formula, space group, case, functional, result, expt.
GaO6Sc3, R-3, -, DFT (PBE), calculated density 4.342 g/cm³; mean nearest-neighbor separation 2.032 angstrom; a-axis length 5.299 angstrom; lattice constant c 28.36 angstrom, -
Ga (gallium), I-43d, "+3% uniaxial strain along [110], other dimensions held", DFT-LDA, computed bandgap energy 0.00 eV, "unstrained Ga (phase not stated): band gap = 0 eV (a metal, no gap)"